At the r2SCAN+D3(BJ)-ATM level, the As_{Se} defect (site 4 of 5) in triclinic ReMo4S5Se5 [P1] (sublattice concentration 1/10) (remark: doubtful: the cells may differ in a second way, such as a distortion that only some of them made, so their differences needn't come from the stated change) shows an average DOS within approximately ±0.4 eV of the Fermi level of 0.085 states/eV per atom, a DOS spin polarization near EF of 13.60 %, a total spin magnetic moment of the cell of 0.997 μB and a highest spin moment of any atom of 0.363 μB.

At the r²SCAN level, the Ta_{Zr} defect (11-fold site) in hexagonal Zr7Hf2 [P-62m] (sublattice concentration 1/21) shows an average DOS within approximately ±0.4 eV of the Fermi level of 1.071 states/eV per atom.